With HISS, we obtain for a Si dangling bond (backed by three C) with N in place of the Si near the interface of SiO2 on the polar faces of 4H-SiC (model 2) (0.8 Å inside 4H-SiC from interface 1, SiO<sub>2</sub>/4H-SiC on the (0001) Si face) (remark: one site in one model; one charge is only metastable; the same calculation in HSE06 missed its lab check) an ε(+2/+1) − E<sub>VBM</sub>, 4H-SiC of -0.36 eV and an ε(-1/-2) − E<sub>VBM</sub>, 4H-SiC of 3.88 eV.